{"compound": "β-ZrMo2O8", "system": "+2% uniaxial strain along [100]", "method": "DFT-HSE06", "calculated electronic band gap [eV]": 4.35}